First-principles data

| Formula | Space group | Theory | Theoretical density [g/cm^3] | Average nearest-neighbor distance [Å] | Unit cell dimension a [Å] | Cell length b [Å] | c-axis length [Å] | Interaxial angle β in the conventional cell [°] |
|---|---|---|---|---|---|---|---|---|
| AuIn₃Sn₄ | C2/m | DFT-PBE | 7.316 | 2.941 | 14.29 | 4.369 | 8.545 | 120.1 |